Simulation summary

amorphous Ga-Zn-O with Ga:Zn = 5:1, O atom (bonded to 2 Ga and 1 Zn; 2.48 Å from the defect) at interstitial H (charge -1; as H on metal; nearest metals Ga at 1.6 Å, Ga at 2.1 Å, Ga at 2.5 Å, Ga at 3.0 Å and Ga at 3.7 Å) | HSE06 on r²SCAN geometries (remark: such values missed their lab check; a learned potential made the glass; usually not the lowest form at this charge; includes a lasting rearrangement of the glass) | quadrupole coupling C_Q of ¹⁷O 5.32 MHz
amorphous In-Ga-O with In:Ga = 1:5, O atom (bonded to 3 Ga; 3.46 Å from the defect) at interstitial H (charge -1; as a hydroxyl; nearest metals Ga at 2.2 Å, Ga at 2.3 Å, Ga at 2.3 Å, Ga at 2.6 Å and Ga at 2.7 Å) | HSE06 on r²SCAN geometries (remark: such values missed their lab check; a learned potential made the glass; metals trap two of the electrons, and in HSE06 such forms are almost never as stable as charge +1; includes a lasting rearrangement of the glass) | quadrupole coupling C_Q of ¹⁷O 4.83 MHz
amorphous Ga-Zn-O with Ga:Zn = 1:1, O atom (bonded to 1 Ga and 2 Zn; 2.68 Å from the defect) at interstitial H (charge -1; as H on metal; nearest metals Zn at 1.7 Å, Zn at 1.8 Å, Ga at 3.0 Å, Ga at 3.1 Å and Ga at 3.1 Å) | LAK on r²SCAN geometries (remark: such values missed their lab check; a learned potential made the glass; usually not the lowest form at this charge) | quadrupole coupling C_Q of ¹⁷O 5.15 MHz
amorphous In-Ga-O with In:Ga = 1:2, O atom (bonded to 1 In and 2 Ga; 2.49 Å from the defect) at interstitial H (charge -1; as H on metal; nearest metals In at 1.8 Å, Ga at 1.9 Å, Ga at 2.6 Å, In at 2.7 Å and Ga at 3.2 Å) | r²SCAN (remark: such values missed their lab check; a learned potential made the glass; usually not the lowest form at this charge) | quadrupole coupling C_Q of ¹⁷O 4.23 MHz | field-gradient asymmetry η 0.53